Simulation summary

Formula	Symmetry	Theory	Result
RhCuAl$_{2}$	P4/mmm	DFT (PBE)	density of states within about 0.2 eV of the Fermi level 0.309 states/eV per atom; mean Fermi velocity 7.157 10⁵ m/s
Ge5C3	P-43m	DFT (PBE)	energy of formation 0.60 eV/atom